Calculated properties

Crystal  Symmetry  Theory  Shear modulus [GPa]  Young's modulus [GPa]  lab value
Rb2SiAs2  Ibam  r2SCAN  10  27  -
LiHf36Sn18P17  P-3m1  r2SCAN  30  84  -
LaSi3N5  P212121  r2SCAN+rVV10  103  258  Young's modulus = 246 GPa (ceramic)
hexagonal Ta₁₆C₈SbAs₇  P6̄m2, #187  r2SCAN  131  330  -
monoclinic Zr₈C₄N₃  C2/m, #12  r2SCAN  154  374  -
orthorhombic Nd₃N₂SeBr  Pnma, #62  r2SCAN+D4  18  48  -
hexagonal PdNiSi  P6̄2m, #189  PBEsol  71  191  -
rhombohedral Au₇MgBa₁₂  R3̄, #148  r2SCAN  7  19  -